Simulation summary

Task: estimate the HSE06 + spin-orbit coupling result for electrons as charge carriers in AuInTe2 (I-42m, tetragonal).
Answer: Seebeck coefficient at 900 K (doping 1e+18 per cm³) -555 μV/K, Seebeck coefficient at 900 K (doping 1e+19 per cm³) -362 μV/K, Seebeck coefficient at 900 K (doping 1e+20 per cm³) -198 μV/K and Seebeck coefficient at 900 K (doping 1e+21 per cm³) -74 μV/K

Task: estimate the r2SCAN + spin-orbit coupling result for hole carriers in Ag5VO4F2 (Amm2, orthorhombic) (remark: The undoped crystal's own electrons and holes change the coefficient by 10 μV/K or more up to 10¹⁹ per cm³ at 900 K, and the second set's often at heavier doping and lower temperature too. Those values hang on the gap, and on giving electrons and holes the same relaxation time. r2SCAN usually makes a gap too narrow. HSE06 gives these bands a gap of 1.97 eV).
Answer: Seebeck coefficient at 900 K (doping 1e+18 per cm³) 127 μV/K, Seebeck coefficient at 900 K (doping 1e+19 per cm³) 553 μV/K, Seebeck coefficient at 900 K (doping 1e+20 per cm³) 378 μV/K and Seebeck coefficient at 900 K (doping 1e+21 per cm³) 180 μV/K

Task: estimate the DFT (r2SCAN) result for Nb6AlTe (Pm-3, cubic).
Answer: superconducting gap 4.5 meV, gap spread 36 %, London penetration depth 110 nm, coherence length 3.6 nm, Sommerfeld coefficient with phonon enhancement 72 mJ/(K² mol of formula units) and states of both spins at Fermi level 1.53 per eV per atom

Task: estimate the HSE06 + spin-orbit coupling result for holes in Ag2CdSnSe3S (Cm).
Answer: Seebeck coefficient at 600 K (doping 1e+18 per cm³) 596 μV/K, Seebeck coefficient at 600 K (doping 1e+19 per cm³) 402 μV/K, Seebeck coefficient at 600 K (doping 1e+20 per cm³) 227 μV/K and Seebeck coefficient at 600 K (doping 1e+21 per cm³) 114 μV/K

Task: estimate the HSE06 + spin-orbit coupling result for holes in α-V2O5 (Pmmn).
Answer: Seebeck coefficient at 600 K (doping 1e+18 per cm³) 785 μV/K, Seebeck coefficient at 600 K (doping 1e+19 per cm³) 586 μV/K, Seebeck coefficient at 600 K (doping 1e+20 per cm³) 389 μV/K and Seebeck coefficient at 600 K (doping 1e+21 per cm³) 200 μV/K

Task: estimate the DFT (r2SCAN) result for AlP (P42/mnm, tetragonal) (at 300 K).
Answer: median free path (heat carriers) 150 nm, median speed (heat carriers) 4.0 km/s and median lifetime (heat carriers) 36 ps

Task: estimate the HSE06 + spin-orbit coupling result for holes in SrNb2V2O11 (Cm).
Answer: Seebeck coefficient at 900 K (doping 1e+18 per cm³) 810 μV/K, Seebeck coefficient at 900 K (doping 1e+19 per cm³) 612 μV/K, Seebeck coefficient at 900 K (doping 1e+20 per cm³) 415 μV/K and Seebeck coefficient at 900 K (doping 1e+21 per cm³) 225 μV/K

Task: estimate the DFT (r2SCAN) result for Ba2Lu2O5 (Ima2, orthorhombic).
Answer: rms displacement at 298 K (O, a) 0.098 Å, rms displacement at 298 K (O, b) 0.096 Å and rms displacement at 298 K (O, c) 0.112 Å